DFT results

* Si dangling bond (backed by three Si) with added F near the interface of HfO2/SiO2 on Si(001), in the silicon, 0.6 Å away from interface 1 with SiO₂, top (001) face: r2SCAN (remark: one site in one model; the site was built around H, so may be tight; a lower structure may be missing; not checked against measurements) E_bind (E_F at Si VBM, relative to interstitial F at 6.5 Å depth in Si, positive = bound) 2.52 eV, binding energy with respect to the fluorine interstitial 6.5 Å deep in the silicon (positive when bound) for a Fermi level in the middle of the silicon band gap 2.90 eV, E_b (relative to F_i at 6.5 Å depth in Si, E_F = E_C of Si, positive if bound) 2.81 eV